Simulation summary

Calculations on an O atom (neighbours Ga at 1.82 Å (which has 3 O), Zn at 1.94 Å (4 O), In at 2.07 Å (5 O); 2.84 Å from the defect) at an O vacancy (charge 0; the missing O was bonded to 2 In and 1 Ga; nearest metals In at 1.7 Å, Ga at 1.7 Å, In at 1.8 Å, Zn at 3.4 Å and In at 3.8 Å) in a-InGaZnO4 (low density, 4.75 g/cc) (1 eV broadening, energy scale calibrated to ZnO's measured peak) with LAK with a full core hole on r²SCAN geometries (remark: such values missed their lab check; a learned potential made the glass) yield an onset of the O K-edge absorption (where the cross-section reaches 0.25 Mb) of 531.36 eV, a centroid of the O K-edge absorption (over 528 to 548 eV) of 538.95 eV, a peak energy of the O K-edge absorption (1st of 3 peaks) of 535.1 eV, a peak energy of the O K-edge absorption (2nd of 3 peaks) of 536.9 eV and a peak energy of the O K-edge absorption (3rd of 3 peaks) of 546.1 eV.